Computed values

- Sn2GeSiO8 (space group #65): LAK mh* (harmonic average over directions) 1.440 m0
- Co3Cu3Al2 (space group #69): EAM (force field) minimum optical phonon frequency ω_min at the Γ point (imaginary modes negative) 79.74 cm-1
- Sn4GeSe10 (space group #164), +1.2% [1-100] uniaxial strain: PBE+D3(BJ) strain energy Es 0.932 meV atom⁻¹, axial stress under uniaxial loading (tensile positive) 1.045 GPa
- zincblende CdS, external pressure of 4 GPa: GGA-PBE (remark: doubtful) average high-frequency dielectric constant 6.144, mean long-wavelength refractive index 2.479 [experiment: CdS (hawleyite, F-43m) at ambient pressure: refractive index = 2.5 (at 589 nm); CdS (zincblende, F-43m) at ambient pressure: electronic permittivity = 5.27]
- NbMoReWS8 (space group Pmm2), +1% biaxial strain in the (010) plane: LDA average volume per atom 17.1 Å^3/atom
- GaAlNP (space group P3m1): GGA-PBEsol (remark: without LO-TO splitting) highest optical phonon frequency at Γ 660 cm-1
- In2GaAlO6 (space group #146): GGA-PBE minimum optical phonon frequency ω_min at the Γ point (imaginary modes negative) 134.7 cm-1, average high-frequency dielectric constant 4.497, mean long-wavelength refractive index 2.121
- EuSrO2 (space group #10), +2.4% [001] uniaxial strain: GGA-PBE calculated VBM–CBM gap 0.00 eV
- RuCoNi2Si8 (space group #160), external pressure of 8 GPa: PET-MAD-S 1.6 (machine-learned potential) average volume per atom 12.7 Å^3/atom
- LiCuF2 (space group P4/mmm): PBEsol+D3(BJ) (remark: doubtful: it relaxed to a cell whose proportions differ from the given one's by over 8%) D(E) averaged from about 0.2 eV below to about 0.2 eV above EF 0.197 states/eV per atom, mean Fermi velocity ⟨vF⟩ 2.055 10⁵ m/s
- SiGe3O8 (space group #12): GGA-PBE mh* (harmonic average over directions) 1.350 m0
- La5Pb3 (space group #193): r²SCAN D(E) averaged from about 0.4 eV below to about 0.4 eV above EF 0.882 states/eV per atom
- γ-MoC (space group #187), external pressure of 12 GPa: PET-OMat-S (machine-learned potential) average volume per atom 10.1 Å^3/atom
- RhNi2 (space group #164): GGA-PBE crystal density 9.936 g/cm³, mean NN distance 2.531 angstrom, lattice parameter along the a axis 2.611 angstrom, lattice constant c 6.237 angstrom, avg. NN distance at the Ni site (12 neighbors) 2.580 angstrom
- Mg2C (space group #225), -1.2% [001] uniaxial strain: r²SCAN+D4 strain energy Es 1.867 meV atom⁻¹, axial stress under uniaxial loading (tensile positive) -3.779 GPa
- AlS (space group #186): LDA mh* (harmonic average over directions) 0.575 m0
- TaMoS2Se2 (space group #156): PBE+D3(BJ) D(E) averaged from about 0.2 eV below to about 0.2 eV above EF 0.433 states/eV per atom
- W2O3S3 (space group #35): r²SCAN+rVV10 E_f -1.17 eV per atom
- GeSi3O8 (space group #12), (010) in-plane biaxial strain of +1%: HSE06@PBE calculated VBM–CBM gap 5.93 eV
- IrRh (space group #123), biaxially strained by -2.25% in the (001) plane, cell otherwise fixed: LDA calculated VBM–CBM gap 0.00 eV
- willemite-II Si3N4 (space group #220), external pressure of 12 GPa: GGA-PBEsol minimum optical phonon frequency ω_min at the Γ point (imaginary modes negative) 268.9 cm-1, average high-frequency dielectric constant 4.665 [experiment: Si3N4 (amorphous) at ambient pressure: electronic permittivity = 3.8]
- CaCoNiAs2 (space group #119), (110) in-plane biaxial strain of +1%: MACE-MPA-0 (machine-learned potential) strain energy Es 0.882 meV atom⁻¹, average of the two in-plane principal stresses (tension taken as positive) 0.819 GPa
- Al4P3As (space group #160): BLYP conduction-band effective mass 0.35 m0
- CuAu-ordered GaAlAs2 (space group P-4m2): PET-MAD-S 1.6 (machine-learned potential) (remark: without LO-TO splitting) highest optical phonon frequency at Γ 368 cm-1
- hexagonal WN (space group #187), biaxially strained by +1.6% in the (0001) plane, cell otherwise fixed: GGA-PBEsol minimum optical phonon frequency ω_min at the Γ point (imaginary modes negative) 438.3 cm-1
- CoRuSi2Ge2 (space group #166): PET-OMat-S (machine-learned potential) Voigt–Reuss–Hill shear modulus 37.18 GPa, VRH Young's modulus 102.6 GPa, c11 176.4 GPa, c12 113.5 GPa, c13 127.3 GPa, c33 199.5 GPa
- Ge3N4 (space group #220): HSE06@PBE calculated VBM–CBM gap 3.33 eV
- V2Te3 (space group #148), (0001) in-plane biaxial strain of -2%: optB86b-vdW D(E) averaged from about 0.2 eV below to about 0.2 eV above EF 1.095 states/eV per atom, spin polarisation of the electronic states near the Fermi level 76.36 %, largest atomic spin magnetic moment 1.966 μB
- YAl3O6 (space group #12), (001) in-plane biaxial strain of -0.75%: GGA-PBE maximum first-shell bond length around yttrium 2.373 angstrom, out-of-plane strain normal to (001) 0.521 %
- V2AlC MAX phase (space group P63/mmc): MACE-MPA-0 (machine-learned potential) average volume per atom 12.1 Å^3/atom
- Y3AlP4 (space group #221): r²SCAN incompressibility 88 GPa
- In8P7As (space group #8): PET-OMAD-S (machine-learned potential) E_f -0.10 eV per atom